Computed values

With r²SCAN, we obtain for a Ga dangling bond (backed by three N) with added H near the interface of SiO2 on GaN(1-100) (in the GaN, 0.6 Å away from interface 1) (remark: one site in one model; a lower structure may be missing; the passivant doesn't stay bonded at the defect; the defect moves or rebonds away from this site; not checked against measurements) an energy change upon passivation, with atoms supplied by or released as H2 molecules and the Fermi energy at the center of the GaN bandgap (negative when exothermic) of -0.04 eV. Calculations on the formation of RhOCl(PF3) and N2 from RhCl(PF3) and N2O by gas-phase O-atom transfer with transition-state theory with Eckart tunneling on PW6B95-D3(BJ)//ωB97X-D3(BJ) (remark: the same calculation in ωB97M-V missed its lab check on rates) yield a log10 k at 100 °C (high-pressure limit, k in cm³ molecule⁻¹ s⁻¹) of -23.4, a log10 k at 200 °C (high-pressure limit, k in cm³ molecule⁻¹ s⁻¹) of -21.3, a log10 k at 300 °C (high-pressure limit, k in cm³ molecule⁻¹ s⁻¹) of -19.9 and a log10 k at 400 °C (high-pressure limit, k in cm³ molecule⁻¹ s⁻¹) of -18.9.